Crystal & Space group & System & Functional & Remark & Result \\
\hline
reaction Rh(acac)(cod)* → Rh(cod)* + acac* on Rh(211) precovered with 7.9 NH per nm² & - & 1.78 nm² cell, acac: acetylacetonate, cod: 1,5-cyclooctadiene & harmonic transition-state theory on rev-vdW-DF2 & this method missed its lab check on clean surfaces' barriers; any barrier to entering the layer is left out; may be too fast, as any rise to the separated fragments isn't counted & log10(reaction probability per collision from the gas) at 300 °C, site blocking by the layer ignored -2.3 \\
cubic perovskite SrTiO$_3$ & - & palladium in an interstitial position (Pd$_{\mathrm{i}}$), chemical potentials referenced to the elemental phases & r2SCAN with HSE06 band edges & a lower state may be missing; not checked against measurements & ΔH$_f$ (E$_F$ = E$_{VBM}$ + E$_g$/2) 2.96 eV; favored charge state for the Fermi level at the gap center 2 e \\
Ge-doped InGaZnO$_4$ (R3m, 4% of Ga sites, 4.9×10²⁰ cm⁻³) & - & Ga and Zn on separate crystal planes, periodically arranged neutral dopants, cell fixed to the undoped r2SCAN one, spin-orbit interaction omitted & r2SCAN & the same calculation in HSE06 missed its lab check & optical bandgap increase with E$_F$ raised rigidly in the undoped host bands to give the same electron count 0.794 eV; optical mass m$_{opt}$ of the unperturbed host bands filled to the same electron concentration 0.354 m_e; unscreened plasma energy of the undoped host in the rigid-band approximation at the same electron concentration 1.38 eV \\
one adsorbed Cl atom on an Zn(0001) substrate & - & - & transition-state theory on PBEsol with r2SCAN+rVV10's prefactor & the same calculation in r2SCAN+rVV10 missed its lab check on barriers; only a scale, as the barrier is under 3 kT & rate constant k$_{hop}$(25 °C) per path, easiest direction 3.5e+11 s⁻¹; rate constant k$_{hop}$(100 °C) per path, easiest direction 5.8e+11 s⁻¹; rate constant k$_{hop}$(250 °C) per path, easiest direction 1e+12 s⁻¹; rate constant k$_{hop}$(400 °C) per path, easiest direction 1.4e+12 s⁻¹ \\
2H-AlN & - & aluminum-site gold (Au$_{\mathrm{Al}}$), Q = 0, S = 1, ~C1 & HSE06 & - & net unpaired spin on all aluminum atoms combined 0.06 electrons; net unpaired spin on all gold atoms combined 0.63 electrons; net unpaired spin on all nitrogen atoms combined 1.31 electrons \\
TaN & P-6m2, hexagonal & Na impurity, Δμ$_i$ ≤ 0 and vacancy E$_f$ ≥ 0 as the only bounds on the rich limits, no limits from other compounds & RPBE on r2SCAN geometries & not checked against measurements; a structure wasn't relaxed in its final electronic state & Q$_{int}$ (equilibrium, Ta-rich, from the most stable site) 10.18 eV; Q$_{int}$ (equilibrium, N-rich, from the most stable site) 12.07 eV \\
amorphous In-Ga oxide (In:Ga = 1:2) & - & O atom (of a hydroxyl; neighbours Ga at 1.87 Å (which has 4 O), Ga at 2.00 Å (5 O); H at 0.982 Å; 0.98 Å from the defect) at interstitial H (charge -1; as a hydroxyl; nearest metals Ga at 2.3 Å, Ga at 2.4 Å, Ga at 2.6 Å, Ga at 3.0 Å and In at 3.3 Å) & LAK on r2SCAN geometries & such values missed their lab check; a learned potential made the glass; metals trap two of the electrons, and in HSE06 such forms are almost never as stable as charge +1 & ¹⁷O NMR quadrupolar coupling parameter C_Q 6.41 MHz; quadrupole asymmetry parameter η 0.79 \\
amorphous phase of In-Ga-Zn-O with 3:2:1 cation stoichiometry & - & In atom (neighbours O at 2.02, 2.03, 2.06 and 2.14 Å; nearest metal In at 3.22 Å; 2.37 Å from the defect) at an O vacancy (charge +2; the missing O was bonded to 4 In; nearest metals In at 2.2 Å, In at 2.4 Å, In at 2.5 Å, In at 2.5 Å and In at 3.0 Å) & HSE06 on r2SCAN geometries & such values missed their lab check, which had only other elements; a learned potential made the glass & ¹¹⁵In quadrupole coupling C_Q (eQV_zz/h) 330 MHz; quadrupole asymmetry parameter η 0.87 \\
alpha-Al2O3 & R-3c & Ca on Al's site next to interstitial H, charge +2, spin 1, about C1 symmetry, nucleus: O with 4 Al at 1.87 to 2.19 Å and 1 O at 2.15 Å, with the most spin & r2SCAN on HSE06 geometries & in a test radical the isotropic part was over 25% off the all-electron value & isotropic ¹⁷O hyperfine constant A$_{iso}$ -39.6 MHz; ¹⁷O dipolar hyperfine coupling T (A∥ = a$_{iso}$ + 2T) -39.5 MHz \\
reaction Ti(N(CH3)2)2Cl2* → Ti(N(CH3)2)Cl2* + N(CH3)2* on Si-terminated C54-TiSi2(111) precovered with 7.3 CH3 per nm² & - & simulation cell of 1.36 nm² in the surface plane & optB88-vdW//rev-vdW-DF2 & the same calculation in rev-vdW-DF2 missed its lab check on clean surfaces' barriers; the layer has a lower arrangement that the search missed; the surface itself rearranges; counts from the reactant's rearranged layer; the top may be too high, as its layer is in a higher form than the reactant's; may include a further rebuilding of the surface; a lower path, on which other bonds change too, may exist; it binds differently on the clean surface & transition-state destabilisation relative to the clean surface, both energies referenced to the gas (positive = less stable) 4.16 eV \\
c-Si & - & oxygen on a lattice site (O$_{\mathrm{Si}}$), total magnetic moment 1 μB for q = +1 and 0 μB for q = 0 & HSE06 & it has rearranged away from the named sites; a lower electronic state was found; such energies were too low in their lab check & E$_{em}$^vert (e⁻ capture, initial q = +1) 0.70 eV; vertical optical transition energy for hole ionization at q = +1 0.44 eV \\
m-Hf$_{0.5}$Zr$_{0.5}$O$_2$ (110) slab in vacuum (P21/c, 8 cation layers) & - & alternating Hf and Zr planes, 1 × (2 N substituted for 3 O) per 38 Å² cell on each surface & r2SCAN+rVV10 & not checked against measurements & relative change in interlayer spacing from the bulk value for cation layers 7 and 8 (layer 1 at the face with the higher vacuum level) -4.9 % \\